Simulation summary

Within DFT (r2SCAN), YTcRu (Cmcm) is found to have a shear modulus of 37 GPa and an elastic modulus of 104 GPa.
Within DFT (r2SCAN), CaC6 (P6/mmm) is found to have a D_calc of 2.56 g/cm³, an energy above the convex hull of competing phases of 40 meV atom⁻¹, a crystal binding energy relative to isolated atoms of 6.89 eV atom⁻¹ and a D(E_F) of 0.22 per eV per atom.
Be12SiB6 (Pmm2) (wavelength: 633, thickness: 10) was studied in DFT-PBEsol, where its absolute reflectance anisotropy between polarizations at 633 nm equals 22 points and its a* minus b* in the CIE L*a*b* colour space equals 47.
Within r²SCAN+U, Co2Ga2TiO8 (C2/m) is found to have a shear modulus of 94 GPa and an elastic modulus of 240 GPa.
Within DFT (r2SCAN), the (110) Sc3MgN surface (Pm-3m) is found to have a work function of 3.5 eV.
KSn2SbSe6 (P-31m) was studied in DFT (r2SCAN), where its shear modulus equals 11 GPa and its elastic modulus equals 28 GPa.
AgIn2 (Cmce) (no spin) was studied in DFT (r2SCAN), where its enthalpy of formation equals -0.1 eV atom⁻¹.
Mg2BN2Br (P-6m2) (temperature: 300) was studied in Boltzmann equation in the hybrid HSE06, where its average lattice thermal conductivity at 300 K (HSE06) equals 8.4 W/m·K, its smallest principal value of the HSE06 BTE lattice thermal conductivity tensor at 300 K equals 5.12 W/m·K, its lattice thermal conductivity anisotropy ratio κ_max/κ_min at 300 K (BTE, HSE06) equals 1.98, its mode-averaged relative phonon linewidth ⟨Γ/ω⟩ (HSE06 + BTE, 300 K) equals 1.96 % and its coherence (tunnelling) conductivity normalised to total κ_L at 300 K (HSE06 + BTE) equals 2.56 %.